Calculated properties

formula, symmetry, system, theory, remark, result
LaMg2ZnP3, P63/mmc, "(10-12) surface, ending in half a plane of P over Mg", DFT-r2SCAN, -, empty surface state depth below E_C 0.20 eV; mean in-plane tensile surface stress -0.3 N/m
Au4CeZn2 (211), "I4/mmm, tetragonal", "outermost layer Au, subsurface Zn", DFT-r2SCAN, -, perpendicular relaxation of the outermost gold atoms away from the slab's central plane -0.48 Å
Ga2SSi, "I-42d, tetragonal", vacant silicon site, DD-RSH-CAM, further charges may be stable, transition level (+2/0) above E_v 0.42 eV; transition level (+2/0) below E_c 1.70 eV; transition level (0/−2) above E_v 1.16 eV; transition level (0/−2) below E_c 0.96 eV
CuS3ScSr, "Cmcm, orthorhombic", lithium substituting for strontium, DFT-HSE06, -, acceptor level (0/−1) above E_v 0.03 eV; acceptor level (0/−1) below E_c 1.86 eV
B4DyMo (211), "Pbam, orthorhombic", "outermost layer B4DyMo, subsurface B4DyMo", DFT-r2SCAN, 4f levels left out, mean in-plane tensile surface stress 2.1 N/m
Co(C4H6N8)(N3)2, "P-1, triclinic", -, DFT-HSE06, -, calculated band gap of the monolayer 3.01 eV
α-quartz silicon dioxide, "P3221, trigonal", oxygen–hafnium complex (O_i–Hf_Si), DFT-r2SCAN, Hf_Si–O_i(+1) is lower with its parts further apart, "E_b (Hf_Si^{×} + O_i^{•} → (Hf_Si–O_i)^{•}, positive means attraction) 0.58 eV"
CaGeO3, P-1, "Li on Ca's site, site 2i at 0.28 0.89 0.87", r2SCAN with HSE06 band edges, -, number of unpaired spins in charge state +1 0.00; number of unpaired spins in charge state 0 1; number of unpaired spins in charge state -1 0.00